Simulation summary

MgO2Sn in Pm, at 7.5 GPa
functional: PBE+D3(BJ)
remark: doubtful
hole mass (harmonic mean over directions): 2.633 m_e